{"compound": "ordered Sn0.125Ge0.125Si0.75", "space_group": "Amm2, no. 38", "system": "substitutional C impurity at the Ge site, 1 in 4", "method": "PET-MAD-S 1.6 (machine-learned potential)", "substitution energy [eV]": 1.98}